Computed values

C49 HfSi2 (Cmcm) (+0.5% biaxial strain in the (010) plane) was studied in r²SCAN (remark: without LO-TO splitting), where its highest zone-center phonon equals 448 cm⁻¹.
Within PET-OMAD-S (machine-learned potential), CsH2I (Pmmn) is found to have a formation energy of -0.82 eV per atom.
Within HSE, EuP2O4I (P4/mmm) is found to have a theoretical band gap of 0.00 eV.
Within r²SCAN, tetragonal CsCuC2 (P42/mmc) is found to have a theoretical smallest direct gap of 1.810 eV.
hexagonal V2PdN (P63/mmc) was studied in GGA-PBEsol, where its volume equals 11.3 Å³ per atom.
Within DFT-LDA, trigonal TiSSe (P3m1) is found to have a density of states within about 0.4 eV of the Fermi level of 0.547 states/eV per atom.
monoclinic InAlBAs3 (Cm) was studied in GGA-PBEsol, where its shear modulus (Hill average) equals 44.73 GPa, its Young's modulus (Hill average) equals 112.8 GPa, its Poisson's ratio (Hill average) equals 0.260, its Vickers hardness (empirical estimate) equals 6.754 GPa and its longitudinal speed of sound in a polycrystal equals 5.246 km/s.
tetragonal VIr2Zn (P4/mmm) (biaxially strained by -2% in the (001) plane) was studied in PBEsol+DMFT, where its largest lasting moment of a d shell in the paramagnet equals 0.257 μB, its largest instantaneous moment of a d shell equals 1.800 μB and its mass enhancement of the quasiparticles equals 1.168.
monoclinic ordered Mg0.25Cd0.5Zn0.25Te (Cm) was studied in DFT-LDA, where its volume equals 31.0 Å³ per atom.
Within MS1, Sn3Si5 (R3m) (at 2 GPa) is found to have a volume of 24.8 Å³ per atom.
Within MACE-MPA-0 (machine-learned potential), monoclinic ordered InSn0.5Ge0.5Te2 (P2/m) is found to have a bulk modulus of 40 GPa.
BaMg2InGa (I4mm) was studied in r²SCAN+D3(BJ)-ATM, where its volume equals 27.4 Å³ per atom.
Within rVV10, rhombohedral ordered GaSbS1.5Te1.5 (R-3m) (remark: without LO-TO splitting) is found to have a highest zone-center phonon of 238 cm⁻¹.
Within PBEsol+SOC, monoclinic VAg4 (C2/m) is found to have a density of states within about 0.4 eV of the Fermi level of 0.735 states/eV per atom, a largest spin moment on one atom of 2.294 μB and a largest orbital moment on one atom, in size of 0.042 μB.
Within r²SCAN+SOC, monoclinic AlGaSe3 (Cc) is found to have a theoretical band gap of 2.37 eV.
Within HSE, monoclinic Au2HgSiSSe3 (Cm) (lattice parameters set to Ag2HgSiSSe3 values) is found to have a mean distance to the nearest neighbour of 2.321 Å and a mean distance from the Au site to its 4 nearest neighbours of 2.759 Å.
Heusler HfPd2Sn was studied in r²SCAN-L, where its density of states within about 0.2 eV of the Fermi level equals 0.397 states/eV per atom and its mean Fermi velocity equals 5.285 10⁵ m/s.
tetragonal ordered PbSe0.25Te0.75 (P4/mmm) was studied in GGA-PBEsol, where its lowest optical phonon at the zone centre (negative if imaginary) equals -33.93 cm⁻¹.
tetragonal LaY4Au (P4/mmm) was studied in optB86b-vdW, where its volume equals 29.2 Å³ per atom.
Within HSE, rhombohedral ordered In0.2Ga0.8P0.4As0.6 (R3m) (external pressure of 1 GPa) is found to have a lowest optical phonon at the zone centre (negative if imaginary) of 44.14 cm⁻¹.
tetragonal PtGe (P4/nmm) was studied in HSE, where its theoretical band gap equals 0.00 eV. In the lab, PtGe (phase not stated) shows a band gap of 0 eV (a metal, no gap).
monoclinic CSi5 (C2/m) was studied in r²SCAN, where its mean distance from the C site to its 4 nearest neighbours equals 1.991 Å.
Within HSE, cubic Sc2RuPd (Fm-3m) is found to have a density of states within about 0.2 eV of the Fermi level of 0.258 states/eV per atom and a mean Fermi velocity of 6.042 10⁵ m/s.
tetragonal HfPt2Ag (I4/mmm) was studied in GGA-PBEsol (remark: without LO-TO splitting), where its highest zone-center phonon equals 175 cm⁻¹.
orthorhombic HfTi2Fe3Al6 (Imm2) was studied in PET-OMat-S (machine-learned potential), where its shear modulus (Hill average) equals 60.92 GPa, its Young's modulus (Hill average) equals 160.3 GPa, its Poisson's ratio (Hill average) equals 0.315, its longitudinal speed of sound in a polycrystal equals 6.160 km/s, its transverse speed of sound in a polycrystal equals 3.199 km/s and its elastic Debye temperature equals 441.9 K.
triclinic ordered CdSi0.5Ge0.5P0.5Sb0.5As (P1) was studied in GLLB-SC, where its electron effective mass equals 0.05 electron masses.
Within r²SCAN, monoclinic Hf3GeO8 (C2/m) is found to have a volume of 11.7 Å³ per atom.
Within PET-OMAD-S (machine-learned potential), tetragonal Mg2La2Pd (I4/mmm) (remark: without LO-TO splitting) is found to have a highest zone-center phonon of 209 cm⁻¹.
Within HSE, tetragonal YOsGe3 (I4mm) is found to have a formation energy of -0.47 eV per atom.
Within PET-OMAD-S+D3(BJ) (machine-learned potential), BaTeWO6 (P3) is found to have a volume of 15.6 Å³ per atom.
Within N12, monoclinic Sr2Cu3Al (Cm) is found to have a formation energy of 0.01 eV per atom.
Within PET-OMAD-S (machine-learned potential), rhombohedral Al2O3 (R-3) is found to have an elastic constant C44 of 92.61 GPa, a Poisson's ratio (Hill average) of 0.230, a longitudinal speed of sound in a polycrystal of 9.858 km/s, a transverse speed of sound in a polycrystal of 5.840 km/s and an elastic Debye temperature of 925.1 K. As measured, Al2O3 (corundum, R-3c) has a transverse speed of sound of 6.4 km/s. As measured, Al2O3 (hexagonal, R-3c) has a Poisson's ratio of 0.26 (ceramic). As measured, Al2O3 (phase not stated) has a longitudinal speed of sound of 11.1 km/s. As measured, Al2O3 (sapphire, R-3c) has a Debye temperature of 980 K (single crystal, approximate value).